First-principles data

Q: What does GGA-PBEsol give for an ultrathin sheet of MoS₂Te₂W (remark: doubtful)?
A: The ionisation energy is 5.79 eV.

Q: What does r²SCAN give for Bi substituting for Sn in Cu3Sn [P63/mmc] (1 in 6)?
A: The mean density of states in a window of roughly ±0.4 eV centred on EF is 0.255 states/eV per atom.